MACE-MPA-0 (machine-learned potential) predicts that Al<sub>2</sub>Ga<sub>2</sub>TeS<sub>3</sub>Se<sub>2</sub> (P1, triclinic) has an E<sub>f</sub> of -0.71 eV per atom. HSE06 gives Zn<sub>3</sub>MgTeSe<sub>3</sub> (Pm, monoclinic) a volumetric mass density of 4.779 g cm⁻³, a ⟨d<sub>NN</sub>⟩ of 2.512 Å, a length of lattice vector a of 5.875 Å, a cell parameter along the b axis of 4.161 Å, a cell length c of 8.316 Å and a lattice angle β of the conventional cell of 90.07 deg. HSE06 predicts that GaBP<sub>2</sub> (P3m1, trigonal) (ε_[1-100] = +2%, uniaxial) has a calculated band gap of 1.00 eV. HSE06 predicts that MgWRh2 (P4/mmm) (+3% biaxial strain in the (100) plane) has a mean density of states in a window of roughly ±0.2 eV centred on E<sub>F</sub> of 0.492 states/eV per atom and an average in-plane normal stress (+ tensile, − compressive) of 10.32 GPa. CAM-B3LYP gives TlNa<sub>2</sub>KBrCl<sub>3</sub> (Pm, monoclinic) ((001)-plane biaxial strain: +3%) a cell volume per atom of 29.7 Å^3/atom. HSE06 gives Ta<sub>2</sub>AlLaO<sub>8</sub> (Cmmm, orthorhombic) a calculated min. direct gap of 4.301 eV. PBEsol gives BiKSSe (R3m, rhombohedral) a cell volume per atom of 28.1 Å^3/atom. PBEsol predicts that Al<sub>6</sub>AsN<sub>5</sub> (P31m, trigonal) (remark: doubtful) has a directional harmonic mean hole mass ⟨1/m<sub>h</sub>*⟩⁻¹ of 1.618 m_e. r2SCAN predicts that Ga<sub>3</sub>AlBa<sub>2</sub>O<sub>8</sub> (P1, triclinic) (remark: doubtful) has a directional harmonic mean hole mass ⟨1/m<sub>h</sub>*⟩⁻¹ of 4.137 m_e. HSE06 predicts that Al<sub>4</sub>PAs<sub>3</sub> (Pmm2, orthorhombic) (ε_[001] = -3%, uniaxial) has a calculated min. direct gap of 1.859 eV. rev-vdW-DF2 predicts that Sc6Ga2O (Fm-3m) has a cell volume per atom of 18.3 Å^3/atom. GAM predicts that GaAlY (P-6m2, hexagonal) (remark: doubtful: it relaxed to a cell whose proportions differ from the given one's by over 8%) has a directionally averaged resistivity–mean free path product of 16.39 10⁻¹⁶ Ω m², a ρλ figure of merit for basal-plane transport of 22.77 10⁻¹⁶ Ω m², a ρλ along the c-axis of 10.50 10⁻¹⁶ Ω m², a VRH Poisson's ratio of 0.141, a longitudinal sound velocity v<sub>l</sub> (polycrystalline) of 6.221 km s⁻¹ and a transverse acoustic velocity v<sub>T</sub> in polycrystalline form of 4.022 km s⁻¹.